Simulation summary

Crystal; Symmetry; System; Method; Remark; Result
monoclinic BaPtAuBiSb; No. 11; -; rSCAN; doubtful: it includes the strain energy of another functional's geometry; enthalpy of formation -0.73 eV per atom
FeCo4Ga3; R-3m; Ir substituting for Co (8-fold site), 1 in 16; PBEsol+DMFT; -; "max. long-lived d moment (PM state) 2.593 Bohr magnetons; highest instantaneous on-site magnetic moment of the d electrons 2.792 Bohr magnetons"
Cu3SbSe4; I-42m; Bi substituting for Sb, 1 in 4; HSE06 hybrid DFT; -; DOS within ~0.4 eV of E_F 0.198 states/eV per atom
HfTi2O; -; (100) film, about 9 Å thick (on the ordered crystal's own axes), with Mo for the outermost Ti; DFT (PBEsol); -; DOS within ~0.2 eV of E_F 0.759 states/eV per atom